Computed values

| Formula | Symmetry | Method | Remark | Computed onset above band gap [eV] | Onset of direct absorption at 10 per μm [eV] | Direct absorption at 589 nm [per μm] | Efficiency of an ideal solar cell 0.5 μm thick by direct absorption [%] |
|---|---|---|---|---|---|---|---|
| Cu5Mn2O18P4 | C2, monoclinic | r2SCAN+U shifted to the HSE06 gap | - | 0.13 | 2.92 | 0.00 | 12.0 |
| In2CsCl3 | Pmc2_1, orthorhombic | r2SCAN+rVV10 shifted to the HSE06 gap | - | 0.65 | 3.01 | 0.00 | 4.4 |
| WSeS | P-6m2, hexagonal | r2SCAN+rVV10 shifted to the HSE06 gap | - | 0.81 | 2.30 | 6.7 | 13.2 |
| IO2 | P2_1/c, monoclinic | r2SCAN+rVV10 shifted to the HSE06 gap | - | 0.46 | 3.59 | 0.00 | 3.9 |
| delta-Er2S3 | P2_1/m, monoclinic | r2SCAN shifted to the HSE06 gap | 4f levels left out | 0.78 | 3.64 | 0.00 | 4.2 |
| NiH6I2 | C2/m, monoclinic | r2SCAN+rVV10 shifted to the HSE06 gap | - | 0.64 | 3.91 | 0.00 | 3.2 |
| Cu2SiTe2Se | Cmc2_1, orthorhombic | r2SCAN shifted to the HSE06 gap | - | 0.28 | 1.62 | 17 | 24.3 |
| C13H9CuN3O3S2 | P-1, triclinic | r2SCAN+rVV10 shifted to the HSE06 gap | - | 0.09 | 2.69 | 0.00 | 6.0 |